DFT results

CaLaSc2Ta4O12 [Pmmm]; r2SCANh; net moment 0.0 μB/atom